Relaxed structures from a DFT study of Te on Ge's site at the perfect screw dislocation in Ge (Fd-3m)

They can include metastable forms and reference structures, such as a clean host or a free molecule. Learned potentials proposed many of the starting structures, and made any amorphous part.

The defect in the dipole's cell (Ge575Te), relaxed in r2SCAN:
576
Lattice="21.2816 -19.7002 2.0054 20.7081 19.7002 -2.014 0 0 16.0607" pbc="T T T"
Ge 30.154 10.278 -0.964
Ge 13.866 6.899 -0.658
Ge 27.814 7.041 -0.719
Ge 13.869 9.357 -0.727
Ge 27.825 9.492 -0.738
Ge 16.189 10.192 -0.583
Ge 16.189 12.65 -0.559
Ge 25.485 13.592 -0.598
Ge 18.552 6.129 -0.48
Ge 25.505 6.195 -0.523
Ge 20.864 6.977 -0.46
Ge 20.855 9.437 -0.515
Ge 23.171 10.284 -0.549
Ge 23.166 12.745 -0.513
Ge 18.501 13.5 -0.482
Ge 25.508 3.738 -0.36
Ge 18.48 15.959 -0.363
Ge 23.209 2.885 -0.286
Ge 18.585 3.673 -0.329
Ge 20.786 16.815 -0.332
Te 32.233 3.956 -0.086
Ge 20.724 19.271 -0.091
Ge 14.192 -0.479 0.049
Ge 27.865 -0.399 0.048
Ge 16.449 0.374 -0.028
Ge 40.82 0.396 -0.034
Ge 5.843 0.474 0.072
Ge 36.134 3.606 0.088
Ge 25.746 -3.674 0.422
Ge 14.115 -2.942 0.373
Ge 30.102 0.49 0.399
Ge 5.722 2.921 0.357
Ge 28.064 -2.832 0.575
Ge 8.053 3.67 0.618
Ge 11.835 -3.875 0.668
Ge 8.048 6.149 0.725
Ge 11.821 -6.294 0.751
Ge 30.456 -6.969 0.87
Ge 31.312 7.107 1.034
Ge 10.358 9.419 1.006
Ge 31.32 9.537 1.034
Ge 9.462 -6.966 1.099
Ge 10.361 6.952 1.088
Ge 32.77 -6.16 1.214
Ge 12.694 10.196 1.229
Ge 32.755 -3.675 1.308
Ge 28.967 6.304 1.286
Ge 26.666 10.298 1.32
Ge 7.066 -2.771 1.435
Ge 12.758 2.794 1.403
Ge 15.051 6.101 1.4
Ge 17.364 9.388 1.44
Ge 24.343 9.471 1.445
Ge 26.669 12.765 1.361
Ge 15.004 13.497 1.414
Ge 35.077 -2.892 1.53
Ge 28.813 3.883 1.512
Ge 17.372 6.931 1.5
Ge 24.346 7.012 1.495
Ge 19.679 10.236 1.489
Ge 19.671 12.694 1.519
Ge 21.984 13.541 1.516
Ge 4.753 -3.64 1.555
Ge 15.075 3.64 1.555
Ge 22.034 6.162 1.56
Ge 21.957 15.998 1.643
Ge 10.759 -0.569 1.669
Ge 19.755 2.848 1.718
Ge 26.584 2.913 1.698
Ge 22.056 3.702 1.71
Ge 34.951 -0.414 1.803
Ge 37.294 0.365 1.91
Ge 17.541 -0.459 2.042
Ge 24.369 -0.412 2.02
Ge 2.297 0.435 1.964
Ge 12.976 0.367 1.964
Ge 19.842 0.395 1.995
Ge 26.625 0.443 1.959
Ge 6.982 -0.337 2.101
Ge 20.066 -16.849 2.24
Ge 37.139 2.808 2.205
Ge 22.366 -15.989 2.277
Ge 22.229 -3.711 2.31
Ge 17.595 -2.916 2.279
Ge 22.325 -13.531 2.415
Ge 17.64 -12.788 2.447
Ge 19.948 -7.013 2.435
Ge 22.262 -6.168 2.449
Ge 15.288 -3.757 2.382
Ge 24.534 -2.858 2.361
Ge 4.557 3.74 2.372
Ge 15.307 -13.636 2.527
Ge 24.638 -12.688 2.498
Ge 17.637 -10.321 2.512
Ge 24.633 -10.228 2.538
Ge 19.957 -9.474 2.472
Ge 15.301 -6.213 2.521
Ge 26.952 -6.926 2.622
Ge 10.626 -2.891 2.615
Ge 12.974 -9.487 2.747
Ge 26.949 -9.384 2.682
Ge 12.987 -7.039 2.745
Ge 29.302 -3.654 2.706
Ge 9.211 3.008 2.75
Ge 29.289 -6.128 2.818
Ge 32.392 3.669 2.842
Ge 32.469 6.132 2.947
Ge 9.11 0.599 3.037
Ge 30.059 0.638 3.042
Ge 30.145 10.323 3.096
Ge 33.975 -7.048 3.219
Ge 8.292 -6.118 3.181
Ge 11.551 6.112 3.166
Ge 8.313 -3.646 3.284
Ge 31.612 -2.878 3.35
Ge 11.559 3.641 3.311
Ge 13.863 9.396 3.29
Ge 27.824 9.5 3.319
Ge 30.097 3.055 3.402
Ge 13.874 6.93 3.362
Ge 27.82 7.04 3.356
Ge 16.188 10.211 3.419
Ge 16.179 12.671 3.432
Ge 25.481 13.578 3.407
Ge 36.267 -3.735 3.532
Ge 18.547 6.119 3.533
Ge 25.502 6.204 3.511
Ge 20.853 9.428 3.497
Ge 23.168 10.275 3.466
Ge 23.165 12.734 3.498
Ge 18.496 13.511 3.525
Ge 3.551 -2.841 3.62
Ge 16.266 2.812 3.625
Ge 20.86 6.969 3.554
Ge 18.475 15.971 3.641
Ge 38.583 -2.911 3.653
Ge 18.576 3.661 3.686
Ge 25.471 3.747 3.696
Ge 20.781 16.823 3.677
Ge 23.189 2.885 3.762
Ge 38.53 -0.451 3.875
Ge 27.944 -0.347 3.923
Ge 40.834 0.399 3.942
Ge 20.708 19.277 3.938
Ge 3.39 -0.397 3.959
Ge 20.999 -0.433 4.036
Ge 16.311 0.366 3.995
Ge 23.279 0.429 4.017
Ge 33.939 0.417 3.977
Ge 5.646 0.458 4.049
Ge 13.993 -0.493 4.1
Ge 18.786 -16.037 4.234
Ge 23.538 -16.812 4.252
Ge 18.758 -3.743 4.305
Ge 21.063 -2.888 4.286
Ge 31.747 -0.559 4.321
Ge 18.817 -13.58 4.433
Ge 21.139 -12.732 4.428
Ge 18.782 -6.202 4.437
Ge 25.735 -3.651 4.435
Ge 14.114 -2.941 4.388
Ge 5.732 2.92 4.367
Ge 36.017 3.635 4.355
Ge 25.81 -13.505 4.508
Ge 21.132 -10.271 4.482
Ge 16.466 -9.508 4.541
Ge 23.452 -9.426 4.528
Ge 16.468 -7.045 4.514
Ge 23.446 -6.964 4.482
Ge 14.111 -12.823 4.622
Ge 25.766 -6.118 4.583
Ge 11.78 -3.685 4.646
Ge 28.05 -2.785 4.559
Ge 28.13 -12.689 4.687
Ge 14.15 -10.359 4.687
Ge 28.129 -10.232 4.705
Ge 33.698 2.82 4.675
Ge 8.005 3.858 4.671
Ge 11.777 -6.162 4.758
Ge 8.005 6.277 4.754
Ge 30.464 -6.989 4.891
Ge 30.457 -9.449 4.962
Ge 31.319 7.003 4.983
Ge 10.365 9.424 5.022
Ge 31.333 9.457 5.03
Ge 9.451 -6.925 5.148
Ge 10.359 6.964 5.096
Ge 32.818 -6.294 5.216
Ge 32.83 -3.872 5.287
Ge 29.012 6.165 5.317
Ge 12.693 10.205 5.274
Ge 26.644 10.325 5.342
Ge 7.077 -2.815 5.419
Ge 12.77 2.756 5.449
Ge 15.049 6.086 5.411
Ge 17.363 9.389 5.443
Ge 26.649 12.78 5.387
Ge 15.023 13.463 5.44
Ge 28.949 3.687 5.492
Ge 17.369 6.928 5.51
Ge 24.336 7.015 5.52
Ge 24.333 9.474 5.469
Ge 19.679 10.236 5.499
Ge 19.674 12.697 5.523
Ge 21.989 13.547 5.524
Ge 4.759 -3.662 5.557
Ge 35.114 -2.941 5.557
Ge 15.083 3.619 5.574
Ge 22.025 6.166 5.58
Ge 21.966 16.007 5.648
Ge 9.08 0.549 5.677
Ge 19.739 2.85 5.742
Ge 26.647 2.919 5.707
Ge 22.036 3.709 5.742
Ge 35.19 -0.478 5.855
Ge 37.449 0.369 5.949
Ge 26.805 0.468 5.946
Ge 17.535 -0.464 6.009
Ge 6.864 -0.387 5.965
Ge 24.495 -0.399 6.035
Ge 2.299 0.434 6.022
Ge 19.817 0.395 5.986
Ge 12.859 0.322 6.129
Ge 20.011 -16.847 6.203
Ge 22.331 -15.999 6.257
Ge 22.24 -3.699 6.33
Ge 17.584 -2.919 6.287
Ge 37.281 2.815 6.263
Ge 22.322 -13.54 6.422
Ge 15.281 -3.768 6.401
Ge 24.55 -2.846 6.387
Ge 4.55 3.74 6.363
Ge 17.645 -12.767 6.471
Ge 24.638 -12.696 6.509
Ge 17.642 -10.307 6.534
Ge 24.629 -10.237 6.549
Ge 19.961 -9.463 6.492
Ge 19.954 -7.004 6.455
Ge 15.297 -6.226 6.527
Ge 22.27 -6.158 6.466
Ge 15.324 -13.607 6.575
Ge 26.947 -6.956 6.628
Ge 9.214 2.872 6.616
Ge 12.967 -9.505 6.723
Ge 26.955 -9.422 6.688
Ge 12.975 -7.043 6.708
Ge 29.271 -3.665 6.685
Ge 29.272 -6.136 6.822
Ge 10.626 -3.021 6.78
Ge 32.507 3.635 6.841
Ge 32.514 6.113 6.892
Ge 31.733 -0.607 6.957
Ge 10.729 -0.612 7.059
Ge 30.158 10.27 7.09
Ge 8.267 -6.106 7.223
Ge 31.627 -3.022 7.216
Ge 11.53 6.103 7.174
Ge 33.978 -7.039 7.284
Ge 8.272 -3.641 7.343
Ge 11.519 3.631 7.294
Ge 27.819 7.039 7.317
Ge 13.871 9.355 7.3
Ge 27.825 9.49 7.302
Ge 13.867 6.898 7.37
Ge 16.193 10.184 7.434
Ge 16.198 12.636 7.448
Ge 25.479 13.597 7.437
Ge 36.298 -3.787 7.542
Ge 30.188 2.896 7.471
Ge 25.51 6.195 7.52
Ge 20.85 9.44 7.517
Ge 23.164 10.289 7.485
Ge 23.159 12.751 7.519
Ge 18.506 13.494 7.54
Ge 3.571 -2.842 7.623
Ge 18.548 6.134 7.552
Ge 20.86 6.981 7.574
Ge 38.598 -2.925 7.676
Ge 16.276 2.82 7.655
Ge 18.577 3.676 7.711
Ge 25.511 3.739 7.707
Ge 18.493 15.951 7.653
Ge 20.796 16.812 7.689
Ge 33.882 0.33 7.826
Ge 23.211 2.888 7.77
Ge 38.565 -0.472 7.931
Ge 20.745 19.267 7.926
Ge 3.532 -0.393 7.977
Ge 20.976 -0.43 8.029
Ge 16.449 0.374 8.005
Ge 23.274 0.43 7.989
Ge 40.842 0.396 7.981
Ge 14.192 -0.48 8.081
Ge 27.851 -0.391 8.064
Ge 5.847 0.474 8.095
Ge 23.527 -16.807 8.243
Ge 18.88 -16.029 8.269
Ge 18.753 -3.734 8.317
Ge 21.058 -2.884 8.298
Ge 30.068 0.556 8.34
Ge 36.092 3.612 8.348
Ge 18.839 -13.573 8.444
Ge 21.152 -12.726 8.44
Ge 25.749 -3.669 8.449
Ge 14.115 -2.944 8.404
Ge 5.727 2.922 8.369
Ge 25.813 -13.504 8.526
Ge 21.141 -10.268 8.495
Ge 23.457 -9.425 8.541
Ge 16.462 -7.038 8.531
Ge 23.449 -6.966 8.497
Ge 18.777 -6.194 8.451
Ge 14.138 -12.784 8.637
Ge 16.468 -9.498 8.56
Ge 25.769 -6.131 8.594
Ge 28.068 -2.822 8.596
Ge 8.057 3.669 8.639
Ge 14.14 -10.315 8.705
Ge 28.125 -10.216 8.748
Ge 11.835 -3.879 8.7
Ge 33.785 2.737 8.653
Ge 28.125 -12.668 8.751
Ge 11.821 -6.299 8.783
Ge 8.048 6.147 8.752
Ge 30.462 -6.978 8.897
Ge 30.462 -9.444 8.977
Ge 31.358 6.95 8.984
Ge 10.358 9.413 9.036
Ge 31.359 9.422 9.031
Ge 9.464 -6.971 9.149
Ge 10.361 6.947 9.116
Ge 32.779 -6.183 9.244
Ge 32.789 -3.708 9.333
Ge 28.997 6.28 9.306
Ge 12.695 10.183 9.261
Ge 12.753 2.794 9.435
Ge 29.022 3.863 9.444
Ge 15.048 6.102 9.431
Ge 26.663 10.299 9.351
Ge 26.665 12.767 9.394
Ge 15.029 13.431 9.441
Ge 7.06 -2.763 9.47
Ge 17.367 6.937 9.531
Ge 24.344 7.016 9.527
Ge 17.359 9.394 9.471
Ge 24.338 9.476 9.478
Ge 19.674 10.239 9.521
Ge 21.978 13.545 9.549
Ge 4.747 -3.635 9.589
Ge 35.139 -2.996 9.553
Ge 15.068 3.641 9.588
Ge 22.033 6.164 9.593
Ge 19.667 12.696 9.551
Ge 10.756 -0.568 9.7
Ge 26.731 2.918 9.697
Ge 21.951 16.001 9.678
Ge 35.058 -0.561 9.792
Ge 19.752 2.851 9.757
Ge 22.055 3.704 9.754
Ge 37.36 0.348 9.938
Ge 2.313 0.435 9.986
Ge 12.973 0.367 9.994
Ge 19.84 0.397 10.03
Ge 26.643 0.451 9.988
Ge 17.54 -0.46 10.075
Ge 24.381 -0.401 10.052
Ge 6.976 -0.331 10.133
Ge 20.101 -16.846 10.216
Ge 37.399 2.809 10.213
Ge 22.391 -15.985 10.272
Ge 22.236 -3.704 10.34
Ge 17.593 -2.918 10.311
Ge 22.331 -13.528 10.436
Ge 15.286 -3.762 10.413
Ge 24.542 -2.849 10.389
Ge 4.574 3.741 10.386
Ge 17.66 -12.773 10.482
Ge 24.642 -12.685 10.523
Ge 17.647 -10.311 10.547
Ge 19.965 -9.466 10.504
Ge 19.953 -7.006 10.465
Ge 22.268 -6.161 10.478
Ge 15.341 -13.62 10.577
Ge 24.636 -10.226 10.564
Ge 26.956 -6.925 10.649
Ge 15.298 -6.22 10.551
Ge 10.622 -2.891 10.643
Ge 26.952 -9.383 10.709
Ge 29.314 -3.656 10.724
Ge 12.981 -9.502 10.77
Ge 12.984 -7.051 10.775
Ge 29.294 -6.13 10.841
Ge 9.202 3.007 10.781
Ge 32.61 3.607 10.911
Ge 32.567 6.087 10.916
Ge 30.105 0.592 10.973
Ge 9.106 0.599 11.069
Ge 30.159 10.288 11.074
Ge 8.286 -6.108 11.211
Ge 11.548 6.11 11.198
Ge 33.98 -7.065 11.253
Ge 8.308 -3.638 11.318
Ge 11.552 3.64 11.342
Ge 13.861 9.393 11.326
Ge 27.835 9.486 11.338
Ge 31.636 -2.904 11.359
Ge 30.244 2.987 11.37
Ge 13.871 6.928 11.395
Ge 27.834 7.024 11.366
Ge 25.476 13.582 11.437
Ge 36.32 -3.829 11.545
Ge 25.514 6.201 11.531
Ge 20.847 9.432 11.529
Ge 16.188 10.203 11.463
Ge 23.162 10.279 11.496
Ge 16.181 12.66 11.486
Ge 23.159 12.738 11.531
Ge 18.541 6.124 11.565
Ge 20.855 6.973 11.584
Ge 18.495 13.505 11.565
Ge 38.611 -2.939 11.68
Ge 3.545 -2.837 11.654
Ge 16.258 2.812 11.656
Ge 18.566 3.665 11.717
Ge 25.55 3.743 11.686
Ge 18.475 15.963 11.686
Ge 20.779 16.82 11.719
Ge 23.242 2.887 11.778
Ge 38.583 -0.482 11.894
Ge 27.984 -0.348 11.934
Ge 34.085 0.243 11.909
Ge 3.386 -0.393 11.994
Ge 16.308 0.366 12.025
Ge 23.294 0.432 12.05
Ge 40.877 0.386 11.968
Ge 20.707 19.274 11.986
Ge 13.989 -0.494 12.13
Ge 21.009 -0.427 12.067
Ge 5.642 0.462 12.083
Ge 23.564 -16.811 12.254
Ge 18.966 -16.027 12.253
Ge 18.764 -3.737 12.335
Ge 21.071 -2.882 12.316
Ge 31.808 -0.57 12.258
Ge 36.312 3.633 12.266
Ge 14.111 -2.942 12.417
Ge 5.72 2.924 12.402
Ge 18.856 -13.571 12.457
Ge 25.813 -13.504 12.533
Ge 21.166 -12.719 12.458
Ge 21.147 -10.26 12.512
Ge 16.475 -7.035 12.545
Ge 23.454 -6.957 12.511
Ge 18.789 -6.195 12.467
Ge 25.746 -3.645 12.46
Ge 34.128 2.623 12.545
Ge 14.175 -12.791 12.643
Ge 16.481 -9.495 12.575
Ge 23.464 -9.418 12.558
Ge 25.774 -6.112 12.611
Ge 28.065 -2.787 12.579
Ge 28.132 -12.69 12.715
Ge 14.164 -10.334 12.724
Ge 28.128 -10.234 12.733
Ge 11.777 -3.686 12.673
Ge 7.997 3.859 12.705
Ge 11.775 -6.164 12.78
Ge 8.002 6.278 12.786
Ge 30.46 -6.995 12.919
Ge 31.317 6.993 12.919
Ge 30.456 -9.454 12.991
Ge 31.336 9.456 13.024
Ge 10.356 6.964 13.127
Ge 10.361 9.425 13.055
Ge 9.457 -6.95 13.152
Ge 32.814 -6.31 13.246
Ge 32.826 -3.892 13.314
Ge 29.023 6.169 13.338
Ge 12.689 10.207 13.309
Ge 7.071 -2.807 13.45
Ge 15.047 6.085 13.444
Ge 26.649 10.32 13.359
Ge 26.652 12.776 13.409
Ge 12.763 2.756 13.481
Ge 29.053 3.687 13.458
Ge 17.367 6.928 13.547
Ge 24.338 7.013 13.537
Ge 17.361 9.39 13.487
Ge 24.336 9.472 13.49
Ge 19.678 10.236 13.535
Ge 15.015 13.461 13.496
Ge 4.754 -3.658 13.59
Ge 35.156 -3.082 13.554
Ge 15.077 3.618 13.606
Ge 22.026 6.166 13.602
Ge 19.672 12.696 13.564
Ge 21.987 13.546 13.561
Ge 9.076 0.55 13.711
Ge 26.713 2.918 13.714
Ge 22.051 3.708 13.746
Ge 21.963 16.006 13.689
Ge 35.278 -0.669 13.808
Ge 19.748 2.851 13.757
Ge 37.486 0.338 13.948
Ge 17.536 -0.463 14.037
Ge 6.858 -0.382 14
Ge 19.819 0.396 14.013
Ge 26.851 0.466 13.971
Ge 24.524 -0.393 14.062
Ge 2.298 0.433 14.065
Ge 20.138 -16.856 14.221
Ge 12.855 0.322 14.159
Ge 37.489 2.809 14.216
Ge 22.417 -15.995 14.283
Ge 17.586 -2.917 14.315
Ge 15.281 -3.764 14.43
Ge 22.25 -3.692 14.358
Ge 24.564 -2.841 14.415
Ge 4.551 3.74 14.413
Ge 22.34 -13.537 14.453
Ge 17.682 -12.758 14.5
Ge 24.65 -12.691 14.54
Ge 19.975 -9.455 14.522
Ge 19.962 -6.996 14.485
Ge 22.278 -6.152 14.496
Ge 15.374 -13.618 14.582
Ge 17.659 -10.297 14.565
Ge 24.635 -10.234 14.58
Ge 15.298 -6.221 14.556
Ge 12.968 -9.49 14.746
Ge 26.959 -9.421 14.718
Ge 12.973 -7.031 14.736
Ge 26.947 -6.956 14.658
Ge 29.262 -3.669 14.712
Ge 9.207 2.873 14.651
Ge 10.626 -3.021 14.807
Ge 29.269 -6.138 14.851
Ge 31.702 -0.607 14.894
Ge 32.476 6.408 14.948
Ge 10.726 -0.612 15.09
Ge 34.169 2.51 15.051
Ge 8.27 -6.114 15.229
Ge 31.61 -3.015 15.23
Ge 11.529 6.105 15.206
Ge 33.97 -7.036 15.322
Ge 11.514 3.632 15.327
Ge 8.273 -3.648 15.361
Ge 36.282 -3.785 15.616
Ge 29.85 2.813 15.635
Ge 38.585 -2.927 15.719
Ge 3.568 -2.841 15.66
Ge 33.92 0.16 15.667
Ge 16.281 2.82 15.68
Ge 38.539 -0.472 15.974
Ge 3.526 -0.393 16.019
Ge 23.282 0.427 16.01
Ge 20.981 -0.429 16.053
Ge 23.529 -16.809 16.305
Ge 19.03 -16.024 16.268
Ge 18.757 -3.729 16.345
Ge 21.063 -2.882 16.326
Ge 18.861 -13.574 16.475
Ge 21.167 -12.72 16.473
Ge 21.148 -10.264 16.526
Ge 23.449 -6.966 16.528
Ge 18.783 -6.188 16.481
Ge 25.813 -13.503 16.563
Ge 14.168 -12.753 16.641
Ge 16.477 -9.483 16.588
Ge 23.462 -9.423 16.573
Ge 16.467 -7.026 16.56
Ge 25.768 -6.134 16.626
Ge 14.144 -10.284 16.73
Ge 28.125 -12.666 16.785
Ge 28.125 -10.213 16.782
Ge 30.46 -9.438 17.009
